1. Zn3CdO4 [P3m1], V_O⁰ defect (site 4 of 4), vs. pure elements, 32 atoms/cell: PBE E_f 3.79 eV
2. BiRh2 [Fm-3m], Rh_i⁰ defect, Rh-rich environment, 24 atoms per supercell: SevenNet-0 (machine-learned potential) E_f -0.78 eV